Computed values

Formula & Symmetry & Case & Functional & Result \\
\hline
monoclinic Au8 Li3 & C2/m & - & DFT-LDA & DOS near E$_{F}$ (about ±0.4 eV) 0.255 states/eV per atom \\
trigonal Ba2 Ni1 O6 Pt1 & P3m1 & - & WC & calculated bandgap energy 0.81 eV \\
La3Pt3InGaSn & Pm & -4.5% biaxial strain in the (100) plane & HSE & calculated bandgap energy 0.00 eV \\
monoclinic Hf1 N4 V1 Zr2 & Cm & - & GGA-PBEsol & atomic volume 10.9 Å³/atom \\
RuCoAg2Al6 & P3m1 & - & HSEsol+SOC & DOS near E$_{F}$ (about ±0.2 eV) 0.270 states/eV per atom \\
cubic Cd1 Ga1 Ir1 Ni1 & F$\bar{4}$3m & - & vdW-DF-C09 & atomic volume 14.5 Å³/atom \\
Ta4V5 & P-3m1 & on the lattice of Ta4Nb5 & HSE12s & calculated bandgap energy 0.00 eV \\
monoclinic In1 N8 Sc6 Y1 & C2/m & +1% biaxial strain in the (001) plane & GGA-PBEsol & atomic volume 12.0 Å³/atom \\